First-principles data

Q: What does HSE give for Rh₂NiCu₂Al₅ in Cm, no. 8?
A: The enthalpy of formation is -0.7 eV atom⁻¹.

Q: What does r2SCAN+rVV10 give for PdPtSi₂S₆ in Cm, no. 8?
A: The enthalpy of formation is -0.7 eV atom⁻¹.

Q: What does WC give for Hg₂SnGeP₄ in I4̄, no. 82?
A: The enthalpy of formation is 0.0 eV atom⁻¹.

Q: What does GGA-PBEsol give for Sn₂Ge₅Te₇ in R3̄m, no. 166?
A: The enthalpy of formation is -0.1 eV atom⁻¹.

Task: estimate the r²SCAN result for In₅As₂Sb₃ in Immm, no. 71.
Answer: enthalpy of formation -0.1 eV atom⁻¹

Task: estimate the PET-MAD-S 1.6 (machine-learned potential) result for MgZrHg in P4/nmm (remark: doubtful: it relaxed to a cell whose proportions differ from the given one's by over 8%).
Answer: enthalpy of formation -0.2 eV atom⁻¹

Q: What does r²SCAN give for Mn6CoPtNi4 in Amm2?
A: The enthalpy of formation is -0.4 eV atom⁻¹.

Q: What does GGA-PBEsol give for Zr₂PtNi₃In₂ in P4̄m2, no. 115?
A: The enthalpy of formation is -0.5 eV atom⁻¹.

Task: estimate the SCAN result for SrAu2B2 in Fddd (remark: doubtful: it includes the strain energy of another functional's geometry).
Answer: enthalpy of formation -0.1 eV atom⁻¹

Q: What does PET-OMat-S (machine-learned potential) give for Pt₈GaGe₂ in Immm, no. 71?
A: The enthalpy of formation is -0.3 eV atom⁻¹.

Q: What does PET-MAD-S 1.6 (machine-learned potential) give for Hf3GaC2 in P63/mmc?
A: The enthalpy of formation is -1.0 eV atom⁻¹.

Q: What does OFR2 give for HgMn2GeO6 in R3 (remark: doubtful: it includes the strain energy of another functional's geometry)?
A: The enthalpy of formation is -1.5 eV atom⁻¹.

Q: What does r2SCAN+D3(BJ) give for Nb₂W₂S₇Te in P3m1, no. 156?
A: The enthalpy of formation is -1.0 eV atom⁻¹.

Q: What does HSE give for BaHfSb₂O₈ in C2/m, no. 12?
A: The enthalpy of formation is -2.2 eV atom⁻¹.

Task: estimate the r²SCAN result for CoCu₂Ti₄ in R3̄m, no. 166.
Answer: enthalpy of formation 0.1 eV atom⁻¹

Q: What does HSE give for BaPbSnO4 in Cmc21?
A: The enthalpy of formation is -1.9 eV atom⁻¹.

Task: estimate the GGA-PBEsol result for Ti₂In₃ in Fdd2, no. 43.
Answer: enthalpy of formation -0.1 eV atom⁻¹

Task: estimate the OFR2 result for Ni2C in P42/mnm (remark: doubtful: it includes the strain energy of another functional's geometry).
Answer: enthalpy of formation 0.1 eV atom⁻¹

Q: What does RPA@r2SCAN give for BaSrSc₄O₈ in F4̄3m, no. 216?
A: The enthalpy of formation is -3.5 eV atom⁻¹.

Experimentally, Ti2Ni (cubic, Fd-3m) has a formation enthalpy of -80.8 kJ/mol (298 K).
Q: What does LDA give for Ti₂Ni in I4/mcm, no. 140 (remark: doubtful: it includes the strain energy of another functional's geometry)?
A: The enthalpy of formation is -0.3 eV atom⁻¹.

Task: estimate the MACE-MPA-0 (machine-learned potential) result for Co₂NiIn₃ in I4/mmm, no. 139 (I4/mmm configuration, 56% heteroatomic pairs).
Answer: enthalpy of formation 0.0 eV atom⁻¹

Q: What does GGA-PBEsol give for In2SnCl4 in C2/m?
A: The enthalpy of formation is -0.9 eV atom⁻¹.

Q: What does GGA-PBEsol give for Mg₂HgSe₂Te in Cm, no. 8?
A: The enthalpy of formation is -0.8 eV atom⁻¹.

Q: What does PET-OMat-S (machine-learned potential) give for Fe₆CoPtNi₄ in Amm2, no. 38?
A: The enthalpy of formation is -0.1 eV atom⁻¹.

Task: estimate the AM05 result for ZnCoO2 in Pmmm (remark: doubtful: it includes the strain energy of another functional's geometry).
Answer: enthalpy of formation -0.9 eV atom⁻¹

Task: estimate the r²SCAN result for Zn₂SnPbW₂O₁₂ in P3̄, no. 147.
Answer: enthalpy of formation -1.8 eV atom⁻¹

Q: What does rMS-RPBEl give for VPb₂ in P6₂22, no. 180 (remark: not the ground state; doubtful: it includes the strain energy of another functional's geometry)?
A: The enthalpy of formation is 0.4 eV atom⁻¹.

Q: What does r²SCAN give for EuPd₆Bi in Cmmm, no. 65 (remark: doubtful: it includes the strain energy of another functional's geometry)?
A: The enthalpy of formation is -0.4 eV atom⁻¹.

Task: estimate the PET-MAD-S 1.6+D3(BJ) (machine-learned potential) result for Rb₂I₃BrF₂ in Amm2, no. 38 (Amm2 configuration, 0% heteroatomic pairs) (remark: doubtful).
Answer: enthalpy of formation -1.6 eV atom⁻¹

Q: What does r2SCAN+D4 give for Cu₄Si₂TeSe₅ in Cm, no. 8 (remark: doubtful: it includes the strain energy of another functional's geometry)?
A: The enthalpy of formation is -0.3 eV atom⁻¹.

Task: estimate the r²SCAN result for Ru₄FeAl₃ in P4/mmm, no. 123.
Answer: enthalpy of formation -0.6 eV atom⁻¹

Task: estimate the RPA@r2SCAN result for InLaS₂ in R3̄m, no. 166.
Answer: enthalpy of formation -0.9 eV atom⁻¹